DFT results

Pca2₁ Hf0.75Zr0.25O2 with 12.5% La on cation sites, compensated by vacancies on 3.12% of O sites, cell and ions relaxed to zero stress, single Hf21Zr7La4O62 SQS cell, single-domain state, 1 along the long axis, 3 along P measured from the fluorite phase by r2SCAN+rVV10 (remark: not checked against measurements; functionals disagree widely) => piezoelectric constant d33,f of a clamped film (along c) 1.01 pm/V
GaN (wurtzite), (0001)-oriented film, ε = -1% (biaxial), monodomain by r²SCAN (remark: not checked against measurements) => piezoelectric constant d33,f of a clamped film (along its normal) 1.48 pm/V
Pca2₁ HfO2 with 6.25% Al on cation sites, compensated by vacancies on 1.56% of O sites, (111) thin film under -2% epitaxial strain, equal biaxial, one Hf30Al2O63 SQS supercell, single-domain, Cartesian 1 along the longest lattice vector of the polar cell, 3 along +P with fluorite as the zero of polarization by DFT-LDA (remark: not checked against measurements; the polar phase is strongly distorted) => piezoelectric constant d33,f of a clamped film (along its normal) 5.01 pm/V
Pca2₁ Hf0.5Zr0.5O2 with 3.12% Mg on cation sites, compensated by vacancies on 1.56% of O sites, (001) thin film under 0% epitaxial strain, equal biaxial, one Zr16Hf15MgO63 SQS supercell, single-domain, Cartesian 1 along the longest lattice vector of the polar cell, 3 along +P with fluorite as the zero of polarization by r2SCAN+rVV10 (remark: not checked against measurements) => piezoelectric constant d33,f of a clamped film (along its normal) -3.43 pm/V
La-substituted wurtzite Al0.67Sc0.33N (16.7% cation-site substitution), (0001) film, +2% biaxial strain, one Al24Sc16La8N48 SQS, single-domain by DFT-LDA (remark: the same calculation in r2SCAN+rVV10 missed its lab check) => piezoelectric constant d33,f of a clamped film (along its normal) 16.87 pm/V
Lu-substituted wurtzite GaN (33.3% cation-site substitution), (0001) film, -2% biaxial strain, one Ga32Lu16N48 SQS, single-domain by DFT-LDA (remark: the same calculation in r2SCAN+rVV10 missed its lab check) => piezoelectric constant d33,f of a clamped film (along its normal) 4.36 pm/V
Pca2₁ HfO2 with 3.12% Mg on cation sites, compensated by vacancies on 1.56% of O sites, (001) thin film under -1% epitaxial strain, equal biaxial, one Hf31MgO63 SQS supercell, single-domain, Cartesian 1 along the longest lattice vector of the polar cell, 3 along +P with fluorite as the zero of polarization by DFT-LDA (remark: not checked against measurements) => piezoelectric constant d33,f of a clamped film (along its normal) -2.50 pm/V
N-doped Pca2₁ ZrO2 with N substituting on 3.12% of the anion sublattice and compensating O vacancies on 1.56% of O sites, epitaxial (001) film, -2% in-plane biaxial strain, Zr32O61N2 supercell, single domain, 1 = long axis, 3 = direction of P with fluorite as reference by DFT-LDA (remark: not checked against measurements; functionals disagree widely) => piezoelectric constant d33,f of a clamped film (along its normal) -1.91 pm/V
Mg-substituted wurtzite ZnO (50% cation-site substitution), (0001) film, +2% biaxial strain, one Zn24Mg24O48 SQS, single-domain by GGA-PBEsol (remark: the same calculation in r2SCAN+rVV10 missed its lab check) => piezoelectric constant d33,f of a clamped film (along its normal) 16.17 pm/V
In-substituted wurtzite AlN (33.3% cation-site substitution), (0001) film, -1% biaxial strain, one Al32In16N48 SQS, single-domain by r²SCAN (remark: the same calculation in r2SCAN+rVV10 missed its lab check) => piezoelectric constant d33,f of a clamped film (along its normal) 3.11 pm/V
Sc-substituted wurtzite GaN (8.33% cation-site substitution), (0001) film, -2% biaxial strain, one Ga44Sc4N48 SQS, single-domain by r²SCAN (remark: the same calculation in r2SCAN+rVV10 missed its lab check) => piezoelectric constant d33,f of a clamped film (along its normal) 1.52 pm/V
Be-substituted wurtzite ZnO (8.33% cation-site substitution), (0001) film, -1% biaxial strain, one Zn44Be4O48 SQS, single-domain by DFT-LDA (remark: the same calculation in r2SCAN+rVV10 missed its lab check) => piezoelectric constant d33,f of a clamped film (along its normal) 4.28 pm/V